Calculated properties

ordered Sn₀.₂₅Ge₁.₇₅C [P3m1], -0.5% strain applied along the [112̄0] axis by DFT (r2SCAN) → cell length a 3.523 Å, lattice constant c 17.83 Å, density 5.872 g/cm3, avg. NN distance r_NN 2.087 Å, min. Ge–1NN distance 1.968 Å, distance from Ge to its farthest first-shell neighbor 2.446 Å
CdHgSe₄Zn₂ [P4̄2m] by DFT (r2SCAN) → enthalpy of formation -0.7 eV atom⁻¹
ordered CdS₀.₇₅Se₀.₂₅ [P3m1] by DFT (r2SCAN) → enthalpy of formation -0.8 eV atom⁻¹
CoMg [Pm3̄m] by DFT (r2SCAN) → net magnetization 0.6 Bohr magnetons per atom
W2O3 [P63/mmc] by rVV10 → cell volume per atom 12 Å³ per atom
Al₂IrPt₂ [P3̄m1], at a pressure of 5 GPa by vdW-DF-cx → density of states N(E) averaged over approximately E_F ± 0.2 eV 0.240 states/eV per atom
MgSn2GeO4 [I4mm] by optB88-vdW (remark: doubtful) → directionally averaged hole effective mass (harmonic mean) 2.293 m0
AgCdO₄P [I4̄], lattice parameters set to NaCdPO₄ values by DFT (PBEsol) (remark: without LO-TO splitting) → top zone-centre optical mode 988 cm-1
Al₂GaN₃ [P3m1] by DFT (PBEsol) → minimum optical phonon frequency ω_min at the Γ point (imaginary modes negative) 144.6 cm-1, average lattice thermal conductivity at 300 K 131.6 W/(m K), κ_lat ⊥ c at 300 K 158.1 W/(m K), lattice contribution to the c-axis thermal conductivity at 300 K 78.73 W/(m K), mean phonon thermal conductivity κ_ph at 300 K, excluding phonon-isotope scattering 138.8 W/(m K)
GePd₅PtSi₂ [Amm2] by SOGGA11 → density of states N(E) averaged over approximately E_F ± 0.2 eV 0.215 states/eV per atom
Ca3MgO4 [Cmmm], -1.6% uniaxial strain along [001] by DFT (r2SCAN) → distance from Ca to its farthest first-shell neighbor 2.399 Å, strain averaged over the two transverse directions 0.384 %
NaSe [P1̄] by hybrid DFT (HSE06) → cell volume per atom 28 Å³ per atom